Crystal, Symmetry, System, Method, Remark, Effective density of states at 300 K [×10¹⁹ per cm³], Modelled Seebeck coefficient at 1e18 per cm3 at 300 K [μV/K], Modelled highest power factor at 300 K [μW/(cm K²)], Electronic permittivity, Static permittivity, Highest phonon energy [meV]
1T-PtS2, P-3m1, holes, PBEsol on HSE06 bands + SOC, "Along at least one direction, the mobility isn't converged", 16, 570, 19, 13.8, 14.9, 44
zirconium triselenide, No. 11, electron carriers, PBEsol on HSE06 bands, "Along at least one direction, the mobility isn't converged", 2.7, -460, 7.5, 9.40, 13.1, 39
2H-gallium phosphide, -, electron carriers, PBEsol on HSE06 bands, "The mobility isn't shown to be converged with the carriers' mesh of wavevectors; Its two meshes differ by a factor of 1.5 or more, so the mobility and what follows from it may be far off", 2.1, -500, 72, 9.40, 11.4, 48
half-Heusler ZrCoBi, -, electron carriers, PBEsol on HSE06 bands + SOC, The mobility isn't shown to be converged with the carriers' mesh of wavevectors; The power factor isn't converged with the carriers' mesh of wavevectors, 16, -580, 34, 17.8, 27.6, 33
chalcopyrite silver aluminum selenide, -, holes in the valence band, PBEsol on HSE06 bands + SOC, "Along at least one direction, the mobility isn't converged", 4.2, 480, 6.3, 5.90, 8.4, 48
1T-HfS2, P-3m1, holes, PBEsol on HSE06 bands + SOC, The mobility isn't shown to be converged with the carriers' mesh of wavevectors; The power factor isn't converged with the carriers' mesh of wavevectors, 12, 550, 6.9, 7.50, 31.1, 40